Calculated properties

Crystal & Space group & Case & Method & Result & experimental value \\
\hline
L12 Ni$_{3}$Ge(111) surface & Pm-3m, #221 & spin-paired calculation & DFT (PBE) & work function 4.89 eV & - \\
CdI2-type PtO$_{2}$ & - & - & r²SCAN+rVV10 & volume 11.3 Å³/atom & - \\
Mg4PdPt4 & I4/mmm & (109) surface & r2SCAN meta-GGA & work function 4.45 eV & - \\
Ba2Sc3Rh9 & P4/mmm & (001) surface & r2SCAN meta-GGA & surface energy 0.65 J/m2 & - \\
PbSi$_{2}$O$_{5}$ & Pmn2$_{1}$, #31 & - & r²SCAN+rVV10 & density 4.99 g/cm³; cohesive energy 5.98 eV/atom & - \\
half-Heusler BiCuMg(110) surface & - & - & RPBE & adsorption energy of H by RPBE -0.05 eV & - \\
ZrO$_{4}$Te & P2$_{1}$/c, #14 & - & r²SCAN+D4 & formation energy -2.43 eV/atom & - \\
SiGe alloy (Ge fraction: 45%, dopant: Ga, doping level: 10^20/cm³, growth temperature: 600 °C) & - & - & HSE (25% exact exchange in Si, 33% in Ge) defect energies with mass action & log10 of the holes per cm³ 20.00; log10 of the solubility per cm³ 19.62; supersaturation 0.149 eV & - \\
cubic BaSnO3 & Pm-3m & - & DD-r²SCANH with spin-orbit coupling & calculated band gap 3.71 eV & band gap = 3.1 eV (perovskite) \\
WLiSbO$_{6}$ & P312, #149 & - & r²SCAN+rVV10 & calculated band gap 2.72 eV & - \\
inverse perovskite InLu$_{3}$N & - & - & r²SCAN+rVV10 & density 10.88 g/cm³; energy above competing phases -70 meV/atom; cohesive energy 5.43 eV/atom; states at Fermi level 0.37 per eV per atom & - \\
NaOH & Pnma, #62 & - & HSE06 hybrid DFT & calculated least direct gap 5.30 eV & - \\